Computed values

- (101) surface of α-cristobalite SiO₂ with 4.9 Q³ silanols per nm², reaction O-AlMe(OiPr)* + OH → O-AlMe(OCMe2)* + H2O (hydrogen abstraction by a radical; following O-H* + AlMe2(OiPr) → O-AlMe(OiPr)* + CH4; the grafted Al is bonded to one O and one OH of the surface), 1.63 nm² supercell: r2SCAN+rVV10 calculated gap of the thin slab with its surface states (before the step) 5.28 eV, calculated gap of the thin slab with its surface states (after the step, with any gaseous product gone) 2.48 eV
- hydroxylated (-111) surface of monoclinic HfO₂, with 2.3 terminal and 2.3 bridging OH per square nanometre, ordered monolayer of the aminosilane C12H29NSi (O-H* + R-SiMe2(NMe2) → O-SiMe2R* + HNMe2, R = octyl), packing density 2.29 molecules/nm², 1 per supercell: BEEF-vdW on rev-vdW-DF2 geometries (remark: this kind of calculation missed its lab check; such changes were mostly too negative) change in work function on coating (the step in the vacuum level, with no band bending) -0.33 eV